Simulation summary

When V8N [P42/mnm] is calculated with GGA-PBEsol, the ΔH_f is -0.38 eV/atom.

When LaAu2Zn2 [I4/mmm] is calculated with BEEF-vdW (remark: doubtful: it includes the strain energy of another functional's geometry), the ΔH_f is -0.52 eV/atom.

When Ta3V2C5 [C2/m] is calculated with r2SCAN+SOC (remark: doubtful: it includes the strain energy of another functional's geometry), the ΔH_f is -0.66 eV/atom.

We ran LDA on Sn5Te6 [C2/m] (remark: doubtful: it includes the strain energy of another functional's geometry) and found that its ΔH_f is -0.22 eV/atom.